When Y5Ag4In (P4/mmm) is calculated with r2SCAN meta-GGA, the density of electronic states at εF is 0.67 per eV per atom.